With r2SCAN, we obtain for chromium at an interstitial site (Cr$_{\mathrm{i}}$) in Si (remark: may be far off, from a poor partition) a Bader charge on Cr for defect charge state q = +1 of 0.77 e and a Bader charge on Cr for defect charge state q = 0 of 0.69 e.
Calculations on Cr on Ga's site in GaAl7N8 [Cm] (an ordered alloy) with r2SCAN yield a Bader charge on Cr for defect charge state q = +3 of 1.91 e, a Bader charge on Cr for defect charge state q = +2 of 1.84 e, a Bader charge on Cr for defect charge state q = +1 of 1.75 e, a Bader charge on Cr for defect charge state q = 0 of 1.59 e, a Bader charge on Cr for defect charge state q = -1 of 1.28 e and a Bader charge on Cr for defect charge state q = -2 of 0.86 e.